{"compound": "hydroxylated (0001) surface of wurtzite ZnO with 5.6 bridging OH groups per nm²", "system": "surface O atom (bonded to H and Zn, and to Zn of the adsorbate; 0.7 Å above the adsorbate-free surface's top heavy atom) beside the adsorbed product of the step O-ZnEt* + OH → O-Zn(OH)* + Et (earlier: ZnEt2 binds at O-H and loses Et as C2H6), θ = 0.92 nm⁻²", "method": "r2SCAN ΔSCF on r2SCAN+rVV10 geometries", "remark": "its lab check passed, but had no case like this; the slab has an unscreened polarization field; the product may have lower forms", "final-state relaxation term in BE(O 1s) − BE(substrate O 1s) [eV]": 1.17}
{"compound": "Al₂O₃ on InGaZnO₄ (both amorphous)", "system": "O atom (bonded to 1 Al at 1.81 Å and 2 Ga at 1.88 to 1.94 Å; 4.5 Å from the defect's centre; 0.1 Å into the amorphous Al2O3 from the interface) at an O vacancy (charge +2; 0.2 Å into the amorphous InGaZnO4 from the interface) in a stack", "method": "PBEsol ΔSCF on HSE06 geometries", "remark": "atoms' shifts narrowly missed their lab check; one small model of the interface; includes a wider rearrangement of the stack", "final-state contribution to the O 1s core-level shift relative to the mean line inside defect-free amorphous Al₂O₃ [eV]": -0.60}